DFT results

When CH2CHCHCCH2 adsorbed on the Mo (111) facet is calculated with RPBE//rev-vdW-DF2 (remark: the same calculation in rev-vdW-DF2 missed its lab check on binding energies), the harmonic free energy of adsorption at 10 Pa and 200 °C is -0.76 eV, the harmonic free energy of adsorption at 10 Pa and 300 °C is -0.46 eV and the harmonic free energy of adsorption at 10 Pa and 400 °C is -0.16 eV.
We ran rev-vdW-DF2 on CpH adsorbed on Ru(10-15) (remark: this method missed its lab check on binding energies) and found that its harmonic free energy of adsorption at 10 Pa and 200 °C is -1.50 eV, its harmonic free energy of adsorption at 10 Pa and 300 °C is -1.23 eV and its harmonic free energy of adsorption at 10 Pa and 400 °C is -0.96 eV.
When MoF5 on Si-terminated hexagonal MoSi2(10-11) is calculated with optB88-vdW//rev-vdW-DF2 (remark: the same calculation in rev-vdW-DF2 missed its lab check on binding energies; the surface itself rearranges), the harmonic free energy of adsorption at 10 Pa and 200 °C is -0.96 eV, the harmonic free energy of adsorption at 10 Pa and 300 °C is -0.66 eV and the harmonic free energy of adsorption at 10 Pa and 400 °C is -0.36 eV.